Calculations on ZnCuCsTe$_{2}$ in No. 119 with r²SCAN yield a magnetic moment per atom of 0.00 μB/atom.